DFT results

Task: estimate the HISS result for tetragonal NbS2 (P42/mnm).
Answer: volume per atom 20.0 Å^3/atom